DFT results

- decomposition of AlH(CH₃)₂* to Al(CH₃)₂* + H* over Al/Ni-terminated NiAl(110) in the presence of preadsorbed atomic chlorine (7.5 atoms/nm²), 0.94 nm² cell: rev-vdW-DF2 (remark: this method missed its lab check on clean surfaces' barriers; the layer rearranges into a higher form than its reference, and a lower one may exist; the saddle has no imaginary mode on a rigid slab; the saddle is mainly another motion than the bond's breaking) barrier height from the adsorbed reactant to the transition state 0.12 eV, reverse activation barrier from the separately adsorbed products 0.34 eV
- surface reaction CH₃I_ads → CH₃_ads + I_ads on C54-type TiSi₂(131) terminated by both Si and Ti atoms (axis convention a < b < c): RPBE//rev-vdW-DF2 barrier height from the adsorbed reactant to the transition state 0.64 eV, transition-state energy relative to the gas-phase reactant 0.18 eV
- surface reaction CH₃CCH_ads → CH₃CC_ads + H_ads on RuAl(110), Al/Ru termination: RPBE//rev-vdW-DF2 barrier height from the adsorbed reactant to the transition state 0.91 eV, transition-state energy relative to the gas-phase reactant -1.20 eV
- I–H bond scission in adsorbed HI on Ir(111) with an I precoverage of 5.8 × 10^14 cm⁻², 1.03 nm² cell: optB88-vdW//rev-vdW-DF2 (remark: the same calculation in rev-vdW-DF2 missed its lab check on clean surfaces' barriers) barrier height from the adsorbed reactant to the transition state 0.16 eV, reverse activation barrier from the separately adsorbed products 1.04 eV
- the reaction SiH2I2* → SiH2I* + I* on Ni/Si-terminated NiSi(111) precovered with 1.9 (EtCp) per nm², 1.54 nm² cell: RPBE//rev-vdW-DF2 (remark: the reactant is unbound in this method, so this means little) barrier height from the adsorbed reactant to the transition state 0.00 eV
- HCOOH* dissociation to CHOH* + O* on CH₃/Ru(0001) with 5.9 CH₃ species/nm², 1.02 nm² cell: optB88-vdW//rev-vdW-DF2 (remark: the same calculation in rev-vdW-DF2 missed its lab check on clean surfaces' barriers) barrier height from the adsorbed reactant to the transition state 0.95 eV, change in apparent activation energy relative to the clean surface, both measured from the gas phase 0.31 eV
- reaction Co(iPr-dad)2* → Co(CH3CH(CH3)NCHCNCH(CH3)CH3)(iPr-dad)* + H* on Si-terminated CoSi2(111) precovered with 16.1 Si per nm², 1.49 nm² cell, iPr-dad: 1,4-diisopropyl-1,4-diazabutadiene: RPBE//rev-vdW-DF2 (remark: the barrier may be too high, as the path starts above the reactants' lowest state; the reactant is unbound in this method, so this means little) barrier height from the adsorbed reactant to the transition state 1.27 eV
- the reaction N2H4* → NH2NH* + H* on Mo(110) precovered with 2.7 N(CH3)2 per nm², 1.12 nm² cell: RPBE//rev-vdW-DF2 barrier height from the adsorbed reactant to the transition state 0.55 eV, reverse activation barrier from the separately adsorbed products 1.88 eV, change in apparent activation energy relative to the clean surface, both measured from the gas phase 0.31 eV
- Al(C₂H₅)₃I* → Al(C₂H₅)₂I* + C₂H₅* on aluminum-terminated D0₂₃-phase ZrAl₃(110): r2SCAN+rVV10//rev-vdW-DF2 (remark: the same calculation in rev-vdW-DF2 missed its lab check; an earlier saddle may be higher; a reactant or product has no intact minimum) barrier height from the adsorbed reactant to the transition state 0.44 eV
- the reaction CHCHC* → CHC* + CH* on Mo/Si-terminated tetragonal MoSi2(110): optB88-vdW//rev-vdW-DF2 (remark: the same calculation in rev-vdW-DF2 missed its lab check) barrier height from the adsorbed reactant to the transition state 2.04 eV
- bond cleavage in Mo(NH)I₃* yielding MoNI₃* and H* on the Mo/N-terminated (001) facet of β-phase Mo₂N: optB88-vdW//rev-vdW-DF2 (remark: the same calculation in rev-vdW-DF2 missed its lab check; the program warned about an electronic state; further bonds break past the saddle) barrier height from the adsorbed reactant to the transition state 1.05 eV
- the reaction NH2* → NH* + H* on Al-terminated Ni2Al3(10-11): optB88-vdW//rev-vdW-DF2 (remark: the same calculation in rev-vdW-DF2 missed its lab check) barrier height from the adsorbed reactant to the transition state 1.56 eV